{"compound": "Nb", "system": "substitutional hafnium (Hf(Nb))", "method": "RPBE", "remark": "the same calculation in PBEsol missed its lab check", "isotropic principal value of the elastic dipole (positive if it expands the crystal) [eV]": 4.2}
{"compound": "GaP (gallium phosphide)", "system": "chromium interstitial (Cr(i)), at the global minimum of its migration energy profile", "method": "HSE06", "remark": "not checked against measurements", "isotropic principal value of the elastic dipole (positive if it expands the crystal) (charge +1, Fermi level at the valence band top) [eV]": 7.0}
{"compound": "zinc-blende InP", "space_group": "F-43m", "system": "Be on In's site, in its lowest form at each charge", "method": "r2SCAN", "isotropic principal value of the elastic dipole (positive if it expands the crystal) (charge -1, Fermi level at the valence band top) [eV]": -10.9}
{"compound": "zinc-blende GaAs", "space_group": "F-43m", "system": "Os on Ga's site, in its lowest form at each charge", "method": "r2SCAN", "isotropic principal value of the elastic dipole (positive if it expands the crystal) (charge +1, Fermi level at the valence band top) [eV]": -0.5}